Calculations on HfZr2Co3Ni3Ga3 (Imm2, no. 44) with TM (remark: doubtful: it includes the strain energy of another functional's geometry) yield an energy of mixing from HfCoNiGa and ZrCoNiGa in the F-43m structure of -5.979 meV/atom.